r2SCAN+rVV10 run on Ag2MnSnTe4 in I-42m finished: elastic constant (C11) = 52.8 GPa, elastic constant (C12) = 39.9 GPa, elastic constant (C13) = 38.7 GPa, elastic constant (C33) = 55.4 GPa, elastic constant (C44) = 16.8 GPa, elastic constant (C66) = 18.0 GPa
r2SCAN+U run on Cu3V2F12·12H2O in P-1 finished: elastic constant (C44) = 14.9 GPa, elastic constant (C55) = 15.5 GPa, elastic constant (C66) = 17.5 GPa, elastic constant (C14) = 3.8 GPa, elastic constant (C15) = -1.8 GPa, elastic constant (C16) = -5.8 GPa
r²SCAN run on cubic Li₂₃Sr₆ in #225 finished: elastic constant (C11) = 19.4 GPa, elastic constant (C12) = 10.2 GPa, elastic constant (C44) = 8.1 GPa
r2SCAN+U run on orthorhombic MnO₄Sb in #60 finished: elastic constant (C44) = 97.8 GPa, elastic constant (C55) = 44.2 GPa, elastic constant (C66) = 96.8 GPa
r²SCAN run on Ca3Zn4Ga2 in C2/m finished: elastic constant (C46) = -6.3 GPa
r²SCAN run on K4Bi2O5 in P-1 finished: elastic constant (C24) = 6.9 GPa, elastic constant (C25) = 2.6 GPa, elastic constant (C26) = 0.7 GPa, elastic constant (C34) = 5.4 GPa, elastic constant (C35) = 3.3 GPa, elastic constant (C36) = -0.3 GPa
r²SCAN run on tetragonal Al₂Co₃Ga in #123 finished: elastic constant (C11) = 292 GPa, elastic constant (C12) = 115 GPa, elastic constant (C13) = 112 GPa, elastic constant (C33) = 328 GPa, elastic constant (C44) = 148 GPa, elastic constant (C66) = 148 GPa
r²SCAN run on cubic F₃Sc in #221 finished: elastic constant (C11) = 258 GPa, elastic constant (C12) = 18.9 GPa, elastic constant (C44) = 18.9 GPa
r²SCAN run on monoclinic K₄S₁₄Ti₃ in #15 finished: elastic constant (C44) = 8.8 GPa, elastic constant (C55) = 20.5 GPa, elastic constant (C66) = 5.5 GPa, elastic constant (C15) = 14.0 GPa, elastic constant (C25) = -0.6 GPa, elastic constant (C35) = 7.3 GPa
r2SCAN+rVV10 run on C13H16N4O3 in P-1 finished: elastic constant (C44) = 10.6 GPa, elastic constant (C55) = 8.0 GPa, elastic constant (C66) = 10.6 GPa, elastic constant (C14) = -0.3 GPa, elastic constant (C15) = -1.1 GPa, elastic constant (C16) = 5.2 GPa
r²SCAN run on Li3Zr4F19 in P-1 finished: elastic constant (C44) = 36.2 GPa, elastic constant (C55) = 30.9 GPa, elastic constant (C66) = 26.2 GPa, elastic constant (C14) = -4.9 GPa, elastic constant (C15) = -2.0 GPa, elastic constant (C16) = 6.1 GPa
r²SCAN run on monoclinic Mg₈Ni₂Pt in #12 finished: elastic constant (C46) = 1.4 GPa
r2SCAN+U run on alpha-MnMoO4-type CrO₄V in #12 finished: elastic constant (C44) = 49.1 GPa, elastic constant (C55) = 44.6 GPa, elastic constant (C66) = 97.4 GPa, elastic constant (C15) = -9.9 GPa, elastic constant (C25) = -7.9 GPa, elastic constant (C35) = -9.7 GPa
r²SCAN run on Cu6Zn2Ge in P-1 finished: elastic constant (C44) = 35.1 GPa, elastic constant (C55) = 31.5 GPa, elastic constant (C66) = 52.0 GPa, elastic constant (C14) = -0.2 GPa, elastic constant (C15) = -30.7 GPa, elastic constant (C16) = -2.1 GPa
r²SCAN run on rhombohedral C₂MoTi in #166 finished: elastic constant (C11) = 600 GPa, elastic constant (C12) = 156 GPa, elastic constant (C13) = 175 GPa, elastic constant (C33) = 577 GPa, elastic constant (C44) = 230 GPa, elastic constant (C14) = 35.9 GPa
r²SCAN run on CuRuO3F in P-1 finished: elastic constant (C44) = 51.0 GPa, elastic constant (C55) = 40.2 GPa, elastic constant (C66) = 59.2 GPa, elastic constant (C14) = -2.5 GPa, elastic constant (C15) = 2.6 GPa, elastic constant (C16) = -24.0 GPa